{"formula": "Ta₂NbSe₆H₃", "sg": "No. 8", "xc": "LDA", "remark": "doubtful", "electron band mass [m₀]": 0.52}
{"formula": "CdBe₂Se₃", "sg": "No. 9", "xc": "HSE06", "electron band mass [m₀]": 0.22}